## the gas-phase dissociative electron attachment e⁻ + MoClBr2 → MoBr2⁻ + Cl
ωB97M-V//ωB97X-D3(BJ) results
remark: not checked against measurements
thermodynamic threshold energy at 0 K: 1.30 eV

## CH + S⁻ channel of DEA to gaseous HCS
ωB97M-V//ωB97X-D3(BJ) results
remark: not checked against measurements
thermodynamic threshold energy at 0 K: 3.91 eV

## SF₄CF₃ + F⁺ + 2e⁻ channel in the electron ionization of gas-phase CF₃SF₅, parent molecule: trifluoromethylsulfur pentafluoride
B2GP-PLYP-D3(BJ)//ωB97X-D3(BJ) results
remark: not checked against measurements
thermodynamic threshold energy at 0 K: 21.59 eV

## gas-phase dissociative electron attachment e⁻ + SiCl2(NHtBu) → SiCl(NHtBu)⁻ + Cl
r2SCAN-D4//ωB97X-D3(BJ) results
remark: not checked against measurements
thermodynamic threshold energy at 0 K: 2.62 eV

## dissociative attachment of a free electron to ZrF₂Cl₂ (gas phase, products ZrF₂Cl⁻ and Cl)
CCSD(T)//ωB97X-D3(BJ) results
remark: not checked against measurements
thermodynamic threshold energy at 0 K: 3.76 eV

## gas-phase dissociative ionization e⁻ + AlCl2(dmae) → AlCl2 + dmae⁺ (rearranged) + 2 e⁻, dmae: 2-dimethylaminoethoxo
PBE0-D3(BJ)//ωB97X-D3(BJ) results
remark: not checked against measurements
thermodynamic threshold energy at 0 K: 10.85 eV

## the gas-phase dissociative ionization e⁻ + PH2(OSiMe3) → PH2⁺ + OSiMe3 + 2 e⁻
ωB97M-V//ωB97X-D3(BJ) results
remark: not checked against measurements
thermodynamic threshold energy at 0 K: 13.67 eV

## gas-phase dissociative electron attachment e⁻ + BMe2(NEt2) → BMe(NEt2) + CH3⁻
B2GP-PLYP-D3(BJ)//ωB97X-D3(BJ) results
remark: not checked against measurements
thermodynamic threshold energy at 0 K: 4.32 eV